DFT results

- gallium nitride with an amorphous Y$_{0.7}$Ti$_{0.3}$O$_{1.2}$N$_{0.3}$ overlayer: r2SCAN with hybrid band edges (remark: a learned potential made the glass) VBO (GaN − Y$_{0.7}$Ti$_{0.3}$O$_{1.2}$N$_{0.3}$) 0.101 eV
- cubic ZnSe: r2SCAN+rVV10 net magnetization 0.00 μB/atom
- aluminum contact to CdZnTe$_{2}$(110): DFT-r2SCAN specific interfacial energy 0.812 J/m2
- strontium chloride (111) [Fm-3m]/barium stannate (100) [Pm-3m] junction: r2SCAN+rVV10 interface separation energy 0.492 J/m2, closest atomic contact across the interface 2.56 Å, interface dipole Δ 0.323 eV